Computed values

| Compound | Symmetry | Functional | Total magnetic moment per atom [μB/atom] |
|---|---|---|---|
| K2Te3Ti | C2/m | r2SCAN+rVV10 | 0.00 |